First-principles data

With ωB97X-D3(BJ), we obtain for gaseous Ge(NMe2)2⁻ (doublet, anion of: bis(dimethylamido)germanium) a Ge-N distance (center to ligand) of 1.941 Å and a N-Ge-N angle of 94 degrees.
Calculations on the reaction Zr(NMe2)4 → ZrC8H24N4(H)* (in which the surface's O-H bond parts, with what it took from the surface in brackets; Zr(NMe2)4 = tetrakis(dimethylamido)zirconium) on amorphous HfO$_2$ surface bearing 6.7 OH groups per nm² (cell footprint 1.19 nm², gas pressure set to 10 Pa) with transition-state theory on rev-vdW-DF2//r2SCAN+rVV10 (remark: this method missed its lab check on sticking probabilities; from a constrained structure, not a true saddle; one patch of a glass that a learned potential made; the product can fall back, so it assumes a further step that takes 1 s; with estimated vibrations) yield a log10 of the net rate per site in s⁻¹, ignoring competing reactions (150 °C) of 4.2, a log10 of the net rate per site in s⁻¹, ignoring competing reactions (250 °C) of 1.5, a log10 of the net rate per site in s⁻¹, ignoring competing reactions (350 °C) of -2.1 and a log10 of the net rate per site in s⁻¹, ignoring competing reactions (450 °C) of -4.6.
With r2SCAN+rVV10, we obtain for the reaction Al(CO)* + 3 F* → Al vacancy + AlF3(CO)(g) at a top Al atom (originally bonded to 3 F and 3 O) on fluorinated α-phase Al$_2$O$_3$(0001) with 10.2 F per square nanometre (with surface reconstruction, 1.37 nm² surface cell) (remark: not checked against measurements; the starting site has a lower form; the surface has many rebuilt forms, and lower ones may exist) a desorption energy of the etch product of 4.89 eV.
With hybrid DFT (HSE06), we obtain for Be substituting for Cu in cuprite red copper oxide (chemical potentials referenced to the elemental phases) (remark: not checked against measurements) a formation energy with Fermi level in mid gap of -1.38 eV, a most stable charge with Fermi level in mid gap of 1 e, a formation energy with Fermi level at valence band top (charge +1) of -2.40 eV, a formation energy with Fermi level at valence band top (charge 0) of -0.74 eV and a formation energy with Fermi level at valence band top (charge -1) of 1.16 eV.